Simulation summary

- HfTiSnSe5S (No. 8): r2SCAN+D3(BJ) energy relative to the composition-weighted average of HfTiSnS6 and HfTiSnSe6 in their Cm forms -3.749 meV per atom
- HfTiSnSe2S4 (No. 8): rev-vdW-DF2 energy relative to the composition-weighted average of HfTiSnS6 and HfTiSnSe6 in their Cm forms -19.11 meV per atom